First-principles data

tetragonal ZnMnNa2P2 in P-4m2, tetragonal by PBE → calculated VBM–CBM gap 0.78 eV
ordered GeS1.5Se0.5, two-dimensional (2D) nanosheet by PBEsol → average nearest-neighbor distance 2.425 Å, vertical height h between the lowest and highest atoms 2.927 Å, a-axis length 3.437 Å, unit-cell edge length b 5.954 Å, average distance from the Ge site to its 6 nearest neighbors 2.440 Å
tetragonal ordered Hf0.75Ti0.25O2 in P-4m2, tetragonal, under 12 GPa by HSE03 → calculated minimum direct band gap 3.657 eV
GeSe, two-dimensional (2D) nanosheet by PBEsol (remark: without LO-TO splitting) → ω_max(Γ) 236 cm-1
InCuO in C2/c, at 8 GPa by r2SCAN → cell volume per atom 15.7 Å³ per atom
trigonal ordered GaTe0.25Se0.5S0.25 in P3m1, trigonal by PBE+D3(BJ) (remark: without LO-TO splitting) → ω_max(Γ) 310 cm-1
cubic CaTiO3 in Pm-3m by r2SCAN → crystal density 3.949 g/cm3, average nearest-neighbor distance 2.086 Å, a-axis length 3.852 Å, smallest separation between any titanium atom and another atom 1.926 Å; vs experiment: a = 3.897 Å (cubic perovskite, high-temperature phase, above about 1400 C); CaTiO3 (perovskite, Pnma): density = 4 g/cm³ (specific gravity)
orthorhombic Mg3GeO4 in Cmmm, orthorhombic by PBE → formation energy -2.13 eV/atom
cubic CuInRbKCl6 in F-43m, cubic by r2SCAN → a-axis length 10.06 Å, crystal density 3.361 g/cm3, average nearest-neighbor distance 2.709 Å
monoclinic ordered ScGa0.5Al0.5O3 in Cm, monoclinic by PBE (remark: doubtful) → directionally averaged hole effective mass (harmonic mean) 3.211 m_e
tetragonal Pt2Si by PBEsol (remark: without LO-TO splitting) → ω_max(Γ) 344 cm-1
Ga2AlN3 in Cm, -0.75% biaxial strain in the (001) plane by MACE-MPA-0 (machine-learned potential) → cell volume per atom 11.2 Å³ per atom
Y2GaAl2N5 in R3m by PET-OMAD-S (machine-learned potential) → single-crystal elastic constant C44 21.22 GPa, Poisson's ratio (Voigt–Reuss–Hill average) 0.353, longitudinal sound speed in the polycrystalline material 6.663 km/s, transverse elastic wave velocity in the polycrystal 3.174 km/s, θD^el 446.4 K
rhombohedral Mg6As3Bi in R-3m, rhombohedral, -0.75% (0001) biaxial strain by PET-OMat-S (machine-learned potential) → energy difference ΔE with respect to the unstrained lattice 0.528 meV per atom, average in-plane normal stress (+ tensile, − compressive) -0.468 GPa
monoclinic CrCdO2 in P21/m, monoclinic by HSE06 → net magnetic moment μ 1.00 μB per atom
tetragonal WHf2SiO8 in I-4m2, tetragonal by r2SCAN (remark: doubtful: a missing or small moment may come from starting with too little spin, or none) → DOS near EF (about ±0.4 eV) 0.418 states/eV per atom